First-principles data

| crystal | symmetry | case | theory | remark | ¹⁷O principal hyperfine coupling constant (smallest in magnitude) [MHz] | ¹⁷O A-tensor eigenvalue of intermediate magnitude [MHz] | largest-magnitude principal value of the ¹⁷O hyperfine tensor [MHz] | core-polarization contribution to the ¹⁷O isotropic hyperfine coupling constant [MHz] |
|---|---|---|---|---|---|---|---|---|
| alpha-Al<sub>2</sub>O<sub>3</sub> | R-3c | nitrogen at the oxygen position neighboring the oxygen vacancy, charge +2, spin 1/2, about C1 symmetry, nucleus: O with 4 Al at 1.87 to 1.96 Å, 2.57 Å from the atom with the most spin | HSE | - | -3.49 | -3.61 | -19.8 | 4.05 |
| monoclinic HfO2 | P21/c | Mn on Hf's site, charge +2, spin 5/2, about C1 symmetry, nucleus: O with 1 Mn at 2.01 Å and 3 Hf at 2.21 to 2.58 Å, 2.01 Å from the atom with the most spin | HSE | - | -2.11 | 2.33 | -10.3 | 2.30 |
| α-quartz SiO<sub>2</sub> | - | silicon vacancy neighboring lithium at an interstitial site, charge -2, spin 1/2, about C1 symmetry, nucleus: O with 1 Si at 1.60 Å and 1 Li at 1.89 Å, with the most spin | HSE | HSE06, which gave the structure, may spread the hole too far | 44.3 | 46.5 | -249 | 82.3 |
| InGaZnO<sub>4</sub> | P2/m | fluorine at an interstitial site neighboring hydrogen at an interstitial site, Ga and Zn ordered in rows, charge +1, spin 1/2, about C1 symmetry, nucleus: O with 2 Ga at 1.81 to 2.07 Å and 1 Zn at 2.02 Å, 2.25 Å from the atom with the most spin | HSE | a lower, rearranged state exists | 18.2 | 18.4 | -164 | 52.4 |
| bixbyite In<sub>2</sub>O<sub>3</sub> | - | indium vacancy, charge -2, spin 1/2, on the In site with 6 O at a mean 2.19 Å, about C1 symmetry, nucleus: O with 4 In at 2.17 to 2.26 Å, 2.73 Å from the atom with the most spin | HSE | this charge is never the stable one | 3.86 | 4.07 | -22.5 | 7.35 |
| alpha-quartz GeO2 | P3121 | vacancy of O next to interstitial H, charge 0, spin 1/2, about C1 symmetry, nucleus: O with 2 Ge at 1.73 to 1.79 Å, 1.79 Å from the atom with the most spin | HSE | this charge is never the stable one | -98.0 | -98.2 | -136 | 8.38 |
| baddeleyite (ZrO<sub>2</sub>) | - | copper at the zirconium position, charge +2, spin 3/2, about C1 symmetry, nucleus: O with 3 Zr at 2.08 to 2.18 Å and 1 O at 2.28 Å, 4.97 Å from the atom with the most spin | HSE | a lower, rearranged state exists; the ground state is unsure | -2.10 | -2.46 | -44.1 | 11.9 |
| wurtzite ZnO | - | interstitial oxygen, charge +1, spin 1/2, about C1 symmetry, nucleus: O with 4 Zn at 1.93 to 1.99 Å, 2.7 Å from the atom with the most spin | HSE | - | -0.58 | -0.71 | -8.99 | 2.12 |
| MgO | Fm-3m | vacancy of Mg, charge +1, spin 3/2, about C2v symmetry, nucleus: O with 6 Mg at 2.07 to 2.14 Å, 2.94 Å from the atom with the most spin, mean of 8 alike | HSE | HSE06, which gave the structure, may spread the hole too far | 1.05 | 1.08 | -4.15 | 1.39 |
| cubic Y<sub>2</sub>O<sub>3</sub> | - | nitrogen at the oxygen position, charge 0, spin 1/2, about C1 symmetry, nucleus: O with 4 Y at 2.22 to 2.34 Å, 4.6 Å from the atom with the most spin | HSE | - | -3.78 | -3.82 | -11.8 | 2.15 |